Computed values

crystal & functional & remark & result \\
\hline
cubic InSb(110) covered by cubic SiGe(110) & r2SCAN+rVV10 with HSE06 band edges & - & valence offset (film less substrate) 0.43 eV; conduction offset (film less substrate) 1.35 eV \\
1L-HfS$_{2}$/TiN(100) & r2SCAN+rVV10 & - & unrelaxed work of separation 0.944 J/m²; spacing 2.786 Å; work function of the contact 2.884 eV; change of vacuum level on adding the sheet 2.154 eV \\
P42/mnm RuO2(100) on Fddd Ag2SeO4(111) & r2SCAN+rVV10 & - & shortest distance across 2.08 Å; interface dipole 0.29 eV \\
ZnSe/ZnTe$_{0.5}$S$_{0.5}$ heterostructure, pseudomorphic on GaAs(110) & HSE06 with spin–orbit coupling & - & electron barrier from the first layer into the second 0.376 eV; hole barrier from the first layer into the second -0.494 eV; calculated first layer's gap 2.318 eV; calculated second layer's gap 2.199 eV \\
Ho on c-BN(110) & r2SCAN with HSE06 band edges & this method failed its lab check; 4f levels left out & electron barrier 3.16 eV; hole barrier 2.62 eV \\
Fm-3m LaSe(100) on F-43m GaSb(100) & r2SCAN+rVV10 & this method failed a lab check: work of separation & work of separation 1.47 J/m² \\
cubic CoCr$_{2}$O$_{4}$(111) covered by 6H SiC(0001)B & r2SCAN+rVV10 with HSE06 band edges & - & valence offset (film less substrate) 1.00 eV; conduction offset (film less substrate) 0.07 eV \\
Fddd TiGe2(111) on Cc Cu2SiS3(010) & r2SCAN+rVV10 with HSE06 band edges & this method failed a lab check: a barrier's change between two metals on one substrate & electron barrier 1.69 eV; hole barrier 0.81 eV \\